| Crystal | Space group | Case | Theory | Result |
|---|---|---|---|---|
| Ta₃TiC₄ | - | (112̄0)-cut slab, slab thickness ca. 8 Å, Miller indices {110} in the underlying cubic lattice, Nb substitution at the outermost Ta positions | PBEsol | N(E) within ~0.2 eV of EF 0.357 states/eV per atom |
| TlGeVCl₆ | P312 | - | PBEsol+DMFT | long-time d-shell moment in the paramagnet (maximum over sites) 2.023 μB; largest instantaneous d-shell magnetic moment 2.240 μB |
| Fe6CoPt2Ni | P4mm | - | HSEsol | N(E) within ~0.4 eV of EF 0.365 states/eV per atom; near-EF spin polarization -43.34 %; maximum site-projected spin moment 3.466 μB |
| Pd2Si | P-62m | Re substituting for Si (site 2 of 2), 5.56% Re | HSE06 | N(E) within ~0.4 eV of EF 0.187 states/eV per atom |